hybrid DFT (HSE06) gives an Al vacancy near the interface of Al2O3 on Al0.25Ga0.75N(0001) (4.1 Å into the Al0.25Ga0.75N from interface 2, the N face, (000-1), of Al0.25Ga0.75N against Al2O3, at a site bonded to 4 N) (remark: one site in one model; this method missed its lab check) an isotropic part of the 14N hyperfine tensor at the atom with the largest spin, charge state -2 of 39.0 MHz.
hybrid DFT (HSE06) predicts that an O vacancy with 2 N in place of 2 O beside it near the interface of amorphous Al2O3 on amorphous InGaZnO4 (1.2 Å into the amorphous Al2O3 from interface 1) (remark: one site in one model; this method missed its lab check) has an isotropic part of the 14N hyperfine tensor at the atom with the largest spin, charge state +4 of 35.0 MHz.
hybrid DFT (HSE06) gives an interfacial N dangling bond backed by three Ga, with F added, in SiO2 on the polar faces of GaN (interface 2 (SiO2 on N-polar GaN(000-1)), 1.1 Å into the GaN) (remark: one site in one model; the passivant doesn't stay bonded at the defect; the defect moves or rebonds away from this site; this method missed its lab check) an isotropic part of the 14N hyperfine tensor at the atom with the largest spin, charge state -1 of 39.5 MHz.
hybrid DFT (HSE06) predicts that a vacancy on the Ga site near the interface of Al2SiO5 and GaN (0001) (GaN (000-1) N-face against Al2SiO5, interface 2, 1.5 Å into GaN, site bonded to 4 N) (remark: one site in one model; this method missed its lab check) has an isotropic part of the 14N hyperfine tensor at the atom with the largest spin, charge state 0 of 11.3 MHz.